At the GGA-PBEsol level, Co2GeSi [P21, No. 4] (uniaxially strained by +2.4% along [001], zero transverse strain) (remark: without LO-TO splitting) shows an ω_max(Γ) of 408 cm⁻¹.